DFT results

Task: estimate the r2SCAN on HSE06 geometries result for the Al-vacancy pair (Al_Zn–V_In) in InGaZnO₄ (IGZO) (P2/m, No. 10) (Ga and Zn ordered in rows, charge -1, spin 1/2, on the In site with 6 O at a mean 2.19 Å, about Cs symmetry, nucleus: In with 6 O at 2.11 to 2.29 Å, 3.97 Å from the atom with the most spin, mean of 2 alike) (remark: the isotropic part lacks core polarization).
Answer: isotropic part of the ¹¹⁵In hyperfine interaction -8.28 MHz and ¹¹⁵In anisotropic HF coupling A_aniso (A∥ = A_iso + 2A_aniso) 0.23 MHz